niobium disilicide (NbSi₂) [P6₂22], phosphorus trapped by the silicon vacancy, phosphorus with 5 Nb and 7 Si in its coordination shell by DFT (r2SCAN) -> shortest P-Nb interatomic distance 2.58 angstrom, shortest P-Si interatomic distance 2.59 angstrom, off-centre distance of phosphorus from the closest ideal silicon site (vacated) 0.03 angstrom